clean TiN(100), reaction Ru(tmm)(CO)3 → Ru(tmm)(CO)2* + CO* (Ru(tmm)(CO)3 = tricarbonyl(trimethylenemethane)ruthenium) at a full inhibitor layer of imidazole (bound by imidazole → C3H3N2* + ½ H2; 3.9 per nm²), 1.78 nm² slab cell, gas phase at 10 Pa / transition-state theory on r²SCAN+rVV10 (remark: not checked against measurements; from a constrained structure, not a true saddle; other bonds change too; the inhibitors move aside, over an unknown barrier; the product can fall back, so it assumes a further step that takes 1 s; with estimated vibrations) / log₁₀ of the net reaction rate per surface site (s⁻¹) at 150 °C, side reactions ignored: -25.3 / log₁₀ of the net reaction rate per surface site (s⁻¹) at 250 °C, side reactions ignored: -23.1 / log₁₀ of the net reaction rate per surface site (s⁻¹) at 350 °C, side reactions ignored: -21.6
Si(100)-(2×1), with one H on each dimer atom, carrying the product of Si-H* + Ru(dmpd)2 → Si-Ru(dmpd)* + Hdmpd (with further changes of bonds), H2 adsorbed, 1.18 nm² cell / rev-vdW-DF2//r²SCAN+rVV10 (remark: not checked against measurements; includes a rearrangement of the surface; the precursor's own reaction is doubtful) / adsorption energy for molecular (undissociated) adsorption, negative if favourable: -0.07 eV
hydroxylated monoclinic HfO2(-111), with 2.3 terminal OH and 2.3 bridging OH per nm², reaction [C4H9S]* + HfCl4 → Cl* + [C4H9S]HfCl3* at a full inhibitor layer of butanethiol (bound by BuSH + OH* → C4H9S* + H2O; 3.8 per nm²), 1.31 nm² cell / ωB97M-V//r²SCAN+rVV10 (remark: not checked against measurements; in the adsorbed product the ligand only bridges to the surface) / reaction energy from the separated reactants to the adsorbed products: -2.00 eV
methylated a-SiO2 (SiOCH model) with 2.8 Si-CH3 and 1.4 OH per nm², reaction O-[C3H9Si]* + Cu(dmap)2 → O-Cu(dmap)* + [C3H9Si]dmap (Cu(dmap)2 = bis(1-dimethylamino-2-propoxo)copper) at a full inhibitor layer of (dimethylamino)trimethylsilane (bound by SiMe3(NMe2) + H* → SiC3H9* + C2H7N; 0.7 per nm²), 1.45 nm² slab cell, gas phase at 10 Pa / transition-state theory on ωB97M-V//r²SCAN+rVV10 (remark: not checked against measurements; one patch of a glass that a learned potential made; the slab may have a lower form; with estimated vibrations) / log₁₀ of the net reaction rate per surface site (s⁻¹) at 150 °C, side reactions ignored: -8.5 / log₁₀ of the net reaction rate per surface site (s⁻¹) at 250 °C, side reactions ignored: -7.4 / log₁₀ of the net reaction rate per surface site (s⁻¹) at 350 °C, side reactions ignored: -6.7
bare Co(0001) surface, reaction Hf(NEtMe)4 → Hf(NEtMe)3* + NEtMe* (Hf(NEtMe)4 = tetrakis(ethylmethylamido)hafnium), surface cell area 1.47 nm² / r²SCAN+rVV10 (remark: this method missed its lab check on barriers; from a constrained structure, not a true saddle) / activation barrier from the adsorbed state: 0.38 eV / E_TS relative to the separated reactants: -2.22 eV
bare Rh(111) surface, inhibitor layer of (dimethylamino)trimethylsilane (bound by SiMe3(NMe2) → SiC5H14N* + ½ H2), in-plane cell area 0.99 nm², areal density of 1.0 molecules/nm² / r²SCAN+rVV10 / mean surface-adsorbate C-Rh bond length: 2.08 angstrom / mean surface-adsorbate N-Rh bond length: 2.20 angstrom / mean Q_Bader of a molecule's largest adsorbed fragment: -0.08 e / change in cell dipole moment relative to the uninhibited surface, positive with the positive end outward: 0.73 e Å
bare W(110) surface, tetrakis(dimethylamido)hafnium adsorbed on a full inhibitor layer of (dimethylamino)dimethyl(octyl)silane (bound by SiMe2(nOct)(NMe2) → SiC11H26N* + CH3*; 1.3 per nm²), less one molecule per cell,, surface cell area 1.48 nm² / transition-state theory on r²SCAN+rVV10 (remark: not checked against measurements; with estimated vibrations) / Arrhenius activation energy E_a,des for desorption of the intact molecule, T = 250 °C: 1.03 eV / log10(A_des / s⁻¹) for molecular desorption at 250 °C: 19.1 / log10 of the molecular desorption rate constant in s⁻¹ at 150 °C: 6.8 / log10 of the molecular desorption rate constant in s⁻¹ at 250 °C: 9.2 / log10 of the molecular desorption rate constant in s⁻¹ at 350 °C: 10.7
bare Ru(0001) surface, reaction Ru(tmm)(CO)3 → C7H5O3Ru* + H* (by C-H scission; Ru(tmm)(CO)3 = tricarbonyl(trimethylenemethane)ruthenium) at a full inhibitor layer of (3-aminopropyl)triethoxysilane (bound by APTES → SiC9H22NO3* + ½ H2; 1.3 per nm²), 1.57 nm² slab cell, gas phase at 10 Pa / transition-state theory on r²SCAN+rVV10 (remark: not checked against measurements; assumes that the H is carried off; with estimated vibrations) / log₁₀ of the net reaction rate per surface site (s⁻¹) at 150 °C, side reactions ignored: 2.1 / log₁₀ of the net reaction rate per surface site (s⁻¹) at 250 °C, side reactions ignored: 1.4 / log₁₀ of the net reaction rate per surface site (s⁻¹) at 350 °C, side reactions ignored: 1.0
bare Mo(110), reaction Ru(cymene)(chd) → C16H21Ru* + H* (by C-H scission; Ru(cymene)(chd) = (1,3-cyclohexadiene)(p-cymene)ruthenium), 1.12 nm² cell / RPBE//r²SCAN+rVV10 (remark: r2SCAN+rVV10 missed its lab check on barriers; crowded by its periodic images) / E_TS relative to the separated reactants: 0.49 eV
bare Cu(111) surface, reaction C4H3S* + H2O → thiophene + OH* at a full inhibitor layer of thiophene (bound by thiophene → C4H3S* + ½ H2; 4.7 per nm²), surface cell area 1.48 nm² / r²SCAN+rVV10 (remark: this method missed its lab check on layers' densities and losses; a higher saddle may lie on the way; the reference surface relaxed to a lower form; the surface rearranged as it relaxed) / E_TS relative to the separated reactants: 0.59 eV
Cu2O(100) with 5.6 bridging OH per nm² (a model of copper's native oxide), carrying the product of O-H* + RuCpEt(CO)2 → O-RuEt(CO)2* + CpH, reaction RuEt(CO)2* + H2 → RuH(CO)2* + C2H6, 1.43 nm² slab cell, gas phase at 10 Pa / transition-state theory on optB88-vdW//r²SCAN+rVV10 (remark: not checked against measurements; a higher saddle may lie on the way; its electronic state is in doubt; the path was followed in a higher electronic state; the precursor's own reaction is doubtful) / log₁₀ of the net reaction rate per surface site (s⁻¹) at 150 °C, side reactions ignored: -11.3 / log₁₀ of the net reaction rate per surface site (s⁻¹) at 250 °C, side reactions ignored: -8.7 / log₁₀ of the net reaction rate per surface site (s⁻¹) at 350 °C, side reactions ignored: -6.8 / log₁₀ of the net reaction rate per surface site (s⁻¹) at 450 °C, side reactions ignored: -5.5
amorphous Al2O3 with 7.2 OH/nm², bis(acetylacetonato)dioxomolybdenum adsorbed on a full inhibitor layer of bis(dimethylamino)dimethylsilane (bound by SiMe2(NMe2)2 + H* → SiC4H12N* + C2H7N; 1.8 per nm²), less one molecule per cell,, surface cell area 1.11 nm² / transition-state theory on HSE06-D3(BJ)//r²SCAN+rVV10 (remark: not checked against measurements; crowded by its periodic images; one patch of a glass that a learned potential made; the slab has a lower form; with estimated vibrations) / Arrhenius activation energy E_a,des for desorption of the intact molecule, T = 250 °C: 1.95 eV / log10 of the molecular desorption rate constant in s⁻¹ at 150 °C: -1.8 / log10 of the molecular desorption rate constant in s⁻¹ at 250 °C: 2.7 / log10 of the molecular desorption rate constant in s⁻¹ at 350 °C: 5.7